Simulation summary

## Mo in Im3̄m, substitutional Mn-Mn pair on Mo sites, 108-atom host supercell
RPBE on rescaled r²SCAN geometries results
remark: not checked against measurements; the functionals find different magnetic states; only an order of magnitude, with no vibrational entropy
log10 of the equilibrium association constant K = [XY]/([X][Y]) in dilute solution at 100 °C (pair and free-solute concentrations per host atom): 1.7
log10 of the equilibrium association constant K = [XY]/([X][Y]) in dilute solution at 400 °C (pair and free-solute concentrations per host atom): 1.2